Simulation summary

When Mo3WSe8 (Imm2) (+2.4% biaxial strain in the (010) plane) is calculated with GFN1-xTB (tight binding), the CBM effective mass is 0.96 m_0.